First-principles data

[r2SCAN] Zn6S3Se2Te (space group P3m1): theoretical maximum bandgap in the neighbourhood of the Fermi energy = 0.749 eV, theoretical energy gap between occupied and unoccupied states = 0.749 eV
[r2SCAN] SrAg6As2 (space group P4/mmm): lattice parameter a = 4.246 angstrom, lattice parameter c = 10.01 angstrom